| Compound | Case | Theory | Remark | Result |
|---|---|---|---|---|
| Co solute at the Σ19(331)[1-10] STGB in fcc Cu | 0.9 solute atoms/nm² | PBEsol | the same calculation in r2SCAN missed its lab check; the solute's site lies off the boundary plane | segregation energy at the most stable site, relative to the most stable site in bulk Cu (negative = bound) 0.04 eV |
| interfacial S-vacancy–NH complex at the a-HfO2/1L-WS2 interface | z = 1.5 Å into the WS2 monolayer, with z = 0 at interface 1 | HISS | one site in one model; one charge is only metastable; the passivant doesn't stay bonded at the defect; includes a wider rearrangement of the stack; the same calculation in HSE06 missed its lab check | (+2/+1) charge transition level above the VBM of monolayer WS2 -0.33 eV |
| the aqueous cleavage of the Al-N bond of AlCl2(H2O)-NHAl(OH)2(H2O) (a cluster model of AlN) by HCl | 3 further explicit waters, etchant at 1 mol/L, its parts already together, a path on which the metal first binds the new group | LC-ωPBE-D3(BJ)/SMD//B3LYP-D4 | this method missed its lab check; includes the metal's uptake of water; the metal may hold too few waters; forms with a further bridge, which can be much lower, were left out | free energy of the Al–Cl bond-forming transition state TS1 relative to the isolated reactants at 25 °C -7.2 kJ/mol; G_rel of the intermediate after coordination of a new non-water ligand to the metal and before bond cleavage (25 °C, reference: separated reactants) -16.6 kJ/mol; Gibbs free energy change ΔG on going from the separated reactants to the second TS (Al–N scission) at 25 °C 42.9 kJ/mol; Gibbs free energy change from the separated reactants to the product complex at 25 °C -70.7 kJ/mol |
| amino-functionalized m-HfO2(001) with bridging NH2 at 3.8 per nm² and bridging OH at 3.8 per nm² | recoil ejection of H from the surface, H coordinated to 1 O of the surface and sitting 1.39 Å below the top atom, one run after a 6.002 eV kick straight out along the normal, lateral cell area 1.06 nm², 0 K | r2SCAN molecular dynamics | - | ΔE_pot(t = 40.21 fs) 5.18 eV |
| amorphous indium-gallium oxide (1:5 In:Ga) | Ga atom (with a share of the trapped electrons; neighbours O at 1.89, 1.94 and 1.96 Å; nearest metal Ga at 2.55 Å; 1.41 Å from the defect) at an O vacancy (charge 0; the missing O was bonded to 3 Ga; nearest metals Ga at 1.4 Å, Ga at 1.7 Å, Ga at 2.8 Å, Ga at 3.1 Å and Ga at 3.3 Å) | r2SCAN | a learned potential made the glass; includes a lasting rearrangement of the glass | increase in s-electron count within the atomic sphere relative to the same atom without the defect 0.12 |
| product complex of the gas-phase abstraction Rh(MeCp)(chd) + O → Rh(cyclo[C(CH2)CHCHCHCH])(chd) + OH | triplet; chd: 1,3-cyclohexadiene | r2SCAN-D4//ωB97X-D3(BJ) | not checked against measurements | H − H(separated reactants) at 298 K -230.6 kJ/mol |
| rock-salt AlN co-doped with 4.17 at.% Li and 4.17 at.% P (cation basis) | unstressed, disorder represented by a single Al44Li2P2N48 quasirandom cell | r2SCAN | not checked against measurements | lattice constant a 4.036 angstrom |
| clean Rh(111) surface | C atom (in C2H6Al; bonded to 3 H and Al, and to Rh of the surface) of the adsorbed product of the step AlMe3 → AlMe2* + Me*, surface coverage 1.01 nm⁻² | PBEsol ΔSCF on r2SCAN+rVV10 geometries | its lab check passed, but had no case like this; the product may have lower forms | BE(C 1s) relative to the Fermi edge with single-line experimental calibration 283.63 eV |